rutile stannic oxide [#136], Mg_Sn defect, charge 0, spin 1, about C2v symmetry, nucleus: O with 2 Sn at 2.03 Å and 1 Mg at 2.07 Å, 2.89 Å from the atom with the most spin, mean of 2 alike; HSE; net p spin on the atom (in its PAW sphere): 0.036 electrons
N(CH3)3_ads on rhodium (111); rev-vdW-DF2; zero-point energy change on adsorption: 0.05 eV; net Bader charge on the adsorbate: 0.15 e; work function change on adsorption (one adsorbate per 1.01 nm²): -1.22 eV; highest harmonic wavenumber of the adsorbate: 2987 cm-1
SiN:H (amorphous, H content 20 at.%, model Si44N62H26), one CO molecule, guest in the most stable position of one cell, its centre 2.11 Å from the nearest atom of the empty glass, nearest guest–host pair C–H at 2.05 Å; rev-vdW-DF2 on r²SCAN+rVV10 geometries (remark: not checked against measurements; the glass is a bond-switching model; for the intact gas, which may also react with the glass); solution energy (from the free gas, negative if bound): 0.42 eV
cyclo-CH(CH2CH3)CH2CH2CH2CH2 adsorbed on the Co/Si-terminated CoSi2(110) surface; rev-vdW-DF2; zero-point energy change on adsorption: -0.04 eV; net Bader charge on the adsorbate: -0.04 e; work function change on adsorption (one adsorbate per 1.21 nm²): -0.47 eV; highest harmonic wavenumber of the adsorbate: 3012 cm-1
H⁻ formation from gaseous GeH2(C2H4) by electron-induced ion-pair dissociation, leaving GeH(C2H4)⁺; B2GP-PLYP-D3(BJ)//ωB97X-D3(BJ) (remark: not checked against measurements); thermochemical threshold energy at 0 K: 9.16 eV
Hf2=O• dangling bond near the a-HfO2/1L WSe2 interface, 1.1 Å deep in a-HfO2, measured from interface 1; r²SCAN+rVV10 (remark: one site in one model; shallow levels aren't counted; a metastable neutral radical may be missing); stable charge across the gap of monolayer WSe2: -1 e
monoclinic hafnia [#14], N_i defect, charge +2, spin 1/2, about C1 symmetry, nucleus: N with 2 O at 1.35 to 1.36 Å and 4 Hf at 2.40 to 2.93 Å, part of the defect and with the most spin; r²SCAN on HSE06 geometries (remark: in a test radical the isotropic part was over 25% off the all-electron value); isotropic ¹⁴N hyperfine coupling a: 62.4 MHz; axial ¹⁴N hyperfine coupling b (A∥ = a + 2b): 43.0 MHz
alpha-quartz SiO2 [P3221], Na on Si's site, with the pure elements as reservoirs; r²SCAN with HSE06 band edges + a polaron self-interaction correction (remark: not converged with the cell's size; not checked against measurements); formation energy with Fermi level in mid gap: 10.18 eV; most stable charge with Fermi level in mid gap: -2 e
amorphous InGaZnO4 (cooled at 270 K/ps), Ga atom (neighbours O at 1.81, 1.83 and 1.84 Å; H at 1.62 Å; nearest metal Zn at 3.03 Å; 1.62 Å from the defect) at an O vacancy holding one H (charge +1; as H on metal; the missing O was bonded to 1 In, 1 Ga and 2 Zn; nearest metals Ga at 1.9 Å, Zn at 2.0 Å, In at 2.1 Å, Zn at 2.6 Å and Ga at 3.5 Å); HSE06 ΔSCF on r²SCAN geometries (remark: not checked against measurements; a learned potential made the glass; without the cell's charged background, about 0.2 eV higher per unit of positive charge); core-level Ga 2p binding-energy shift (relative to its element's mean in the defect-free film): -0.47 eV
gas-phase reaction Pt(acac)2 → Pt(acac) + acac, acac: acetylacetonate; ωB97M(2)//PBE0-D3(BJ) (remark: not checked against measurements); reaction enthalpy at 298 K: 480.4 kJ/mol
gaseous Rh(allyl)(CO)2, name: (allyl)dicarbonylrhodium; ωB97M-V//ωB97X-D3(BJ) (remark: not checked against measurements); vertical ionization energy: 7.98 eV; adiabatic ionization energy: 7.70 eV; adiabatic electron affinity: 0.28 eV; anion vertical detachment energy: 0.94 eV
a free-standing (101) film of 12 cation layers cut from polar orthorhombic (Pca21) ZrO2, polar axis c, 1×2 cell, with 1 × (O²⁻ added on the positive face and O²⁻ taken off on the negative face) per 74 Å² cell; PBEsol on r²SCAN+rVV10 geometries (remark: not checked against measurements); surface energy (mean of both faces): 1.62 J/m²; energy relative to the bulk monoclinic (P21/c) phase: 364.6 meV per cation; energy of the crystal that it was cut from relative to the bulk monoclinic (P21/c) phase: 52.3 meV per cation; vacuum level at the polarization's positive face minus that at its negative face: 0.52 eV
monoclinic gallium(III) oxide, Li_Ga defect, minimum-energy configuration at every charge state; HSEsol (remark: the supercell may bias an open shell's anisotropy; not checked against measurements); slope of the formation energy with tensile biaxial strain in the (001) plane (charge -1, Fermi level at the valence band top): -16 meV/%; slope of the formation energy with tensile strain under uniaxial stress along [100] (charge -1, Fermi level at the valence band top): -9 meV/%
rutile magnesium fluoride [#136], P_i defect; HSE (remark: a lower state may be missing; a further charge may be stable; this method missed its lab check); highest stable charge: 5 e; lowest stable charge: -3 e
XeF2 on free-standing graphene, adsorbed as the whole molecule, 0.77 per square nanometre; rev-vdW-DF2//r²SCAN+rVV10 (remark: not checked against measurements); adsorption energy (negative if bound): -0.24 eV
bare Mo(110) surface, reaction PhSH → SPh* + H* (by S-H scission; PhSH = benzenethiol), at a gas pressure of 10 Pa, in a 1.12 nm² simulation cell; transition-state theory on optB88-vdW//r²SCAN+rVV10 (remark: r2SCAN+rVV10 missed its lab check on sticking probabilities; an upper limit; no saddle was found); log10 of the net rate per site in s⁻¹, ignoring competing reactions (150 °C): 4.4; log10 of the net rate per site in s⁻¹, ignoring competing reactions (250 °C): 4.3; log10 of the net rate per site in s⁻¹, ignoring competing reactions (350 °C): 4.3; log10 of the net rate per site in s⁻¹, ignoring competing reactions (450 °C): 4.3
Mo2C in the amorphous state, ISPIN = 1; PBEsol on rescaled r²SCAN cells (remark: not checked against measurements; a learned potential made the glass); density: 9.19 g/cm³
Si(110) surface with each topmost Si atom capped by one hydrogen atom, MoO2Cl2 adsorbed, simulation cell cross-section 1.25 nm²; transition-state theory on optB88-vdW//r²SCAN+rVV10 (remark: not checked against measurements); log10 of the rate constant of molecular desorption in s⁻¹ (150 °C): 12.3
α-aluminum oxide, V_O-V_O, charge +2, atom: Al with 5 O at 1.82 to 1.94 Å, 2.1 Å from the defect; r²SCAN (remark: the vacancy's electrons may be shared out unevenly); Bader charge of Al (ground state): 2.46 e; change in the Bader charge of Al (from the perfect crystal): -0.05 e
pair of neutral Xe atoms in vacuum, spin treatment: unrestricted, state: lowest found; scalar-relativistic PBE0 (remark: unlike r2SCAN's); net number of unpaired spins (0.6 Å apart): 4
t-phase (P42/nmc) Hf0.5Zr0.5O2 with Ge dopants on 3.12% of cation sites and non-charge-compensating vacancies on 3.12% of O sites, zero stress, one Zr16Hf15GeO62 special quasirandom structure (SQS); r²SCAN (remark: not checked against measurements); shortest edge of the pseudocubic cell: 5.078 Å; middle edge of the pseudocubic cell: 5.082 Å; longest edge of the pseudocubic cell: 5.223 Å
C2* → 2 C* on the Ru(10-15) surface; harmonic transition-state theory on rev-vdW-DF2 (remark: this method missed its lab check on barriers); log10 of the forward rate constant in s⁻¹ (200 °C): -5.7; log10 of the forward rate constant in s⁻¹ (300 °C): -2.5; log10 of the forward rate constant in s⁻¹ (400 °C): -0.2; log10 of the backward rate constant in s⁻¹ (300 °C, per site at unit coverages): -1.4
Al:HfO2 in the antipolar Pbca phase, 6.25 cation% Al, with compensating V_O on 1.56% of O sites, ε_xx = ε_yy = -3% referred to the polar phase's (001) plane, this phase's own lowest-energy orientation, one SQS realization, Hf30Al2O63; r²SCAN+rVV10 (remark: not checked against measurements); energy relative to the polar Pca21 film: -69.9 meV per formula unit
antipolar Pbca phase of Hf0.5Zr0.5O2 with Ga and Nb substituted on 12.5% and 12.5% of the cation sites, respectively, zero stress, one Hf12Zr12Ga4Nb4O64 special quasirandom structure (SQS); r²SCAN+rVV10; effective coordination number of Nb: 6.6; mean bond length of Nb: 2.045 Å; effective coordination number of O: 3.3; mean bond length of O: 2.108 Å
CsCl-type RhAl 1/2[1 -1 1](3 1 0) antiphase boundary; r²SCAN (remark: not checked against measurements); antiphase boundary energy: 1.953 J/m²
the gas-phase ion-pair formation e⁻ + CH2ClI → CH2Cl⁺ + I⁻ + e⁻; B2GP-PLYP-D3(BJ)//ωB97X-D3(BJ) (remark: not checked against measurements); thermochemical threshold energy at 0 K: 7.84 eV
gaseous Rh(SiH3)(CO)4⁺, doublet, cation of: tetracarbonyl(silyl)rhodium; ωB97X-D3(BJ); Hirshfeld charge on the Rh atom: 0.30 e; Hirshfeld charge on the silyl ligand: 0.09 e; least positive Hirshfeld charge on one carbonyl ligand: 0.15 e; most positive Hirshfeld charge on one carbonyl ligand: 0.16 e; Hirshfeld spin population on the Rh atom: 0.72; Hirshfeld spin population on the silyl ligand: 0.04
single Ru adatom on bare wurtzite ZnO(10-10); HSE06//r²SCAN+rVV10 (remark: the same calculation in r2SCAN+rVV10 missed its lab check on barriers; the adatom is metastable, as it's lower once it enters or rearranges the surface; it may sink or react before it hops; functionals disagree on its spin); hopping diffusion barrier in the easiest direction: 0.157 eV; hopping diffusion barrier in the second easiest direction: 0.841 eV
isolated system of one neutral chlorine atom and one neutral ruthenium atom, most stable electronic state found, E = 0 for the dissociated atoms; scalar-relativistic MP2 (remark: not checked against measurements); interaction energy (0.35 Å apart): 3710.3 eV; interaction energy (0.4 Å apart): 2587.7 eV; interaction energy (0.45 Å apart): 1847.2 eV; interaction energy (0.5 Å apart): 1357.0 eV; interaction energy (0.6 Å apart): 779.9 eV; interaction energy (0.7 Å apart): 473.8 eV
aqueous conversion of [Y(HO2)2(OH)(H2O)3] (distorted dodecahedral, singlet, ligand bound by 2 O and 2 OH, protonated at coordinated O ×2) to [Y(HO2)2(OH)(H2O)4] (dodecahedral, singlet, ligand bound by 2 O and 1 OH, protonated at O and coordinated O), balanced by liquid water; ligand, in any protonation state: peroxide; LC-ωPBE-D3(BJ)/SMD//B3LYP-D4 with no outer waters (remark: not checked against measurements); standard Gibbs energy change at 25 °C: 19.4 kJ/mol
aluminum nitride (AlN) [#186], hexagonal wurtzite, one-dimensional strain perpendicular to (10-10), lateral cell dimensions kept constant; GGA-PBEsol; true tensile stress (at 18% tensile strain): 44.6 GPa; true tensile stress (at 21% tensile strain): 43.6 GPa
near-surface B diffusion into the Si-terminated (112) slab of tetragonal MoSi2, 1.2 B atoms/nm², from the lowest-energy site within 2.15 Å below the surface to the lowest-energy site at a depth of 2.15–4.3 Å; rev-vdW-DF2 (remark: not checked against measurements; a lower route may have been missed); overall barrier (without zero-point energy): 1.50 eV; zero-point correction to the barrier: -0.02 eV; rate prefactor (300 °C): 7.6e+12 s⁻¹